Simulation summary

Crystal; Case; Method; Remark; Result
dried amorphous SiO2, with strained, exposed Si and 1.4 free OH per nm²; "surface O atom (bonded to Cl of the adsorbate; 1.3 Å above the adsorbate-free surface's top heavy atom) beside reacted ClF3 (split into ClFO (with O from the slab, with no bond to the surface) and 2 × F (on Si)), coverage 0.69 per nm²"; r²SCAN+rVV10; "one small patch, and a learned potential made the glass; the surface is metastable, as it has a lower form; other products may be lower"; O–Cl(ads) bond length 1.49 Å
amorphous InGaZnO4 surface at a coverage of 6.9 OH per nm²; "surface O atom (bonded to Cl of the adsorbate; accepting an H bond from O; 1.5 Å above the adsorbate-free surface's top heavy atom) beside reacted ClF3 (split into ClF2O (with O from the slab, on In) and F (on In)), coverage 0.86 per nm²"; r²SCAN+rVV10; "one small patch, and a learned potential made the glass; the surface is metastable, as it has a lower form; other products may be lower"; "O–Cl(ads) bond length 1.52 Å; H···acceptor distance of the hydrogen bond accepted from O 1.51 Å"